[r²SCAN] TbNi4B [P6/mmm]: elastic constant (C11) = 286 GPa, elastic constant (C12) = 109 GPa, elastic constant (C13) = 117 GPa, elastic constant (C33) = 322 GPa, elastic constant (C44) = 75.3 GPa
[r2SCAN+rVV10] monoclinic In2AlAsSe3 [Cm]: elastic constant (C46) = 5.7 GPa
[r2SCAN+U] monoclinic La2CoSnO6 [C2/m]: elastic constant (C11) = 225 GPa, elastic constant (C12) = 102 GPa, elastic constant (C13) = 120 GPa, elastic constant (C22) = 247 GPa, elastic constant (C23) = 106 GPa, elastic constant (C33) = 264 GPa
[r2SCAN+U] monoclinic CaLaCrWO6 [Pc]: elastic constant (C46) = 1.2 GPa
[r²SCAN] orthorhombic La3Ru [Pnma]: elastic constant (C11) = 67.8 GPa, elastic constant (C12) = 26.8 GPa, elastic constant (C13) = 27.0 GPa, elastic constant (C22) = 54.3 GPa, elastic constant (C23) = 29.2 GPa, elastic constant (C33) = 52.1 GPa
[r²SCAN] trigonal La2Pd4GaAl [P-3m1]: elastic constant (C11) = 157 GPa, elastic constant (C12) = 81.0 GPa, elastic constant (C13) = 64.1 GPa, elastic constant (C33) = 109 GPa, elastic constant (C44) = 26.2 GPa, elastic constant (C14) = 1.6 GPa
[r²SCAN] monoclinic Nb2V3Mo6 [C2/m]: elastic constant (C46) = -28.2 GPa
[r²SCAN] monoclinic Al9Si2O16(BO3) [Cm]: elastic constant (C11) = 249 GPa, elastic constant (C12) = 119 GPa, elastic constant (C13) = 106 GPa, elastic constant (C22) = 381 GPa, elastic constant (C23) = 138 GPa, elastic constant (C33) = 244 GPa
[r²SCAN] orthorhombic CaCuAg2Al2 [Cmmm]: elastic constant (C44) = 55.5 GPa, elastic constant (C55) = 43.1 GPa, elastic constant (C66) = 35.5 GPa
[r²SCAN] tetragonal YTaSi [P4/nmm]: elastic constant (C11) = 172 GPa, elastic constant (C12) = 131 GPa, elastic constant (C13) = 56.5 GPa, elastic constant (C33) = 188 GPa, elastic constant (C44) = 74.0 GPa, elastic constant (C66) = 119 GPa
[r²SCAN] monoclinic K6Ti2O7 [P21/c]: elastic constant (C11) = 65.4 GPa, elastic constant (C12) = 26.2 GPa, elastic constant (C13) = 24.8 GPa, elastic constant (C22) = 66.6 GPa, elastic constant (C23) = 26.7 GPa, elastic constant (C33) = 50.2 GPa
[r2SCAN+rVV10] triclinic C22H30FeO4 [P-1]: elastic constant (C45) = -0.9 GPa, elastic constant (C46) = -1.5 GPa, elastic constant (C56) = -1.7 GPa
[r²SCAN] Y3NiGa5 [P-62m]: elastic constant (C11) = 157 GPa, elastic constant (C12) = 50.2 GPa, elastic constant (C13) = 58.7 GPa, elastic constant (C33) = 167 GPa, elastic constant (C44) = 88.2 GPa
[r²SCAN] tetragonal SrPdAuGa2 [P4/nmm]: elastic constant (C11) = 120 GPa, elastic constant (C12) = 45.8 GPa, elastic constant (C13) = 78.5 GPa, elastic constant (C33) = 104 GPa, elastic constant (C44) = 27.8 GPa, elastic constant (C66) = 9.4 GPa
[r²SCAN] monoclinic CsNa2Cl3·2H2O [C2/c]: elastic constant (C11) = 39.2 GPa, elastic constant (C12) = 16.3 GPa, elastic constant (C13) = 17.3 GPa, elastic constant (C22) = 33.8 GPa, elastic constant (C23) = 13.0 GPa, elastic constant (C33) = 30.4 GPa
[r²SCAN] hafnon (hafnium silicate): elastic constant (C11) = 447 GPa, elastic constant (C12) = 69.2 GPa, elastic constant (C13) = 156 GPa, elastic constant (C33) = 501 GPa, elastic constant (C44) = 116 GPa, elastic constant (C66) = 53.5 GPa